DFT results

SrSn2Se3 (P-3m1), arsenic at the selenium position (next to 6 Sn), substituted fraction x = 1/12 by r2SCAN (remark: doubtful: the moment doesn't fit the electron count, so bands are partly filled on this k-mesh) => net spin moment of the cell 0.645 μB, largest spin moment on one atom 0.070 μB
CsB3H8 (Cmcm), neutral missing hydrogen atom (site 2 of 3), 72-atom simulation cell by LDA => net spin moment of the cell 1 μB, largest spin moment on one atom 0.412 μB
ordered Ga0.25Al0.75Sb (P3m1), neutral missing antimony atom (site 1 of 4), 32-atom simulation cell by r2SCAN (remark: doubtful: the moment doesn't fit the electron count, so bands are partly filled on this k-mesh) => net spin moment of the cell 0.891 μB, largest spin moment on one atom 0.056 μB
HfSnO4 (Pmn2_1), nitrogen at the oxygen position (next to 2 Hf and 1 Sn), 12.5% N doping by r2SCAN => net spin moment of the cell 0.999 μB
SrAgP (P63/mmc), Ge substituting for P, 1 in 8 by vdW-DF-cx (remark: doubtful) => net spin moment of the cell 0.492 μB, largest spin moment on one atom 0.064 μB
Bi2Se3O10 (C2/c), gold at the selenium position (4-fold site), substituted fraction x = 1/6 by PBEsol => net spin moment of the cell 3 μB, largest spin moment on one atom 0.426 μB
Al2SnO5 (Cmcm), antimony at the tin position, substituted fraction x = 1/6 by r2SCAN => net spin moment of the cell 1 μB, largest spin moment on one atom 0.181 μB
Co5B2P (Fmmm) by PBEsol (remark: doubtful: it relaxed to a cell whose proportions differ from the given one's by over 8%) => net spin moment of the cell 7.173 μB, largest spin moment on one atom 0.510 μB
Ni3In (P6_3/mmc), aluminum at the indium position, substituted fraction x = 1/6 by r2SCAN (remark: doubtful) => net spin moment of the cell 4.644 μB
K2N2O5 (P1), neutral missing potassium atom (6-fold site), 54-atom simulation cell by SCAN+rVV10 => net spin moment of the cell 1 μB, largest spin moment on one atom 0.127 μB
TlHgInCl6 (P312), neutral lithium interstitial, 27-atom simulation cell by r2SCAN (remark: doubtful: the moment doesn't fit the electron count, so bands are partly filled on this k-mesh) => net spin moment of the cell 0.751 μB, largest spin moment on one atom 0.106 μB
K2TeBr6 (P2_1/c), sulfur at the bromine position (site 2 of 3), substituted fraction x = 1/24 by r²SCAN+D4 => net spin moment of the cell 1 μB, largest spin moment on one atom 0.247 μB
ordered Ga0.375Al0.625P0.5As0.5 (R3m), neutral missing arsenic atom (next to 4 Al), 48-atom simulation cell by r²SCAN+D3(BJ)-ATM (remark: doubtful) => net spin moment of the cell 1 μB, largest spin moment on one atom 0.123 μB
PbMn2Br6, iodine at the bromine position (next to 3 Mn) in a sheet, substituted fraction x = 1/18 by r2SCAN => net spin moment of the cell 30 μB, largest spin moment on one atom 4.627 μB
TiRuFeGe (F-43m), neutral Ti vacancy, 32-atom cell by r²SCAN+rVV10 (remark: doubtful) => net spin moment of the cell 4.094 μB, largest spin moment on one atom 1.994 μB
RbInBiH (R3m), neutral missing hydrogen atom, 32-atom simulation cell by LDA (remark: doubtful: the moment doesn't fit the electron count, so bands are partly filled on this k-mesh) => net spin moment of the cell 0.670 μB, largest spin moment on one atom 0.242 μB